Simulation summary

crystal & space group & case & functional & remark & result \\
\hline
CuPSe & Pnma & - & PET-MAD-S 1.6 (machine-learned potential) & - & formation energy -0.2 eV per atom \\
Ga2Se2Te & I41md & +4.5% biaxial strain in the (100) plane, other dimensions held & PET-OMat-S (machine-learned potential) & - & energy relative to the unstrained cell 17.00 meV/atom; mean in-plane stress, positive in tension 1.878 GPa \\
MgYPtGe$_2$ & I$\bar{4}$m2 & - & DFT-r2SCAN & without LO-TO splitting & highest zone-center phonon 315 cm⁻¹ \\
V2MoW & Pmmm & - & HSEsol & - & density of states within about 0.4 eV of the Fermi level 0.728 states/eV per atom; highest zone-centre vibration of the computed cell 321.2 cm⁻¹; energy of mixing from VMo and VW in the Cmmm structure 0.634 meV/atom \\